First-principles data

Crystal & Symmetry & Case & Method & Surface energy σ [J/m2] \\
\hline
AgCuZrTe3 & C2/m & (40-1) surface & r2SCAN+rVV10 & 0.35 \\
orthorhombic Sc$_{3}$SbTe$_{2}$ (103) surface & Immm, orthorhombic & - & r2SCAN meta-GGA & 0.44 \\
tetragonal AlCu$_{2}$BS$_{4}$ (103) surface & I$\bar{4}$, tetragonal & - & r2SCAN meta-GGA & 0.67 \\
K2RuCl6(001) surface & C2/m & - & r2SCAN meta-GGA & 0.09 \\